First-principles data

According to r2SCAN + SOC, mobile electrons in triclinic Bi2O(SO4)2 in No. 2 (remark: The electrons are so heavy that they may hop rather than move in bands, which the calculation assumes) has a S at carrier concentration 1e+18 cm⁻³ and T = 300 K of -658 μV/K, a S at carrier concentration 1e+19 cm⁻³ and T = 300 K of -460 μV/K, a S at carrier concentration 1e+20 cm⁻³ and T = 300 K of -260 μV/K and a S at carrier concentration 1e+21 cm⁻³ and T = 300 K of -58 μV/K.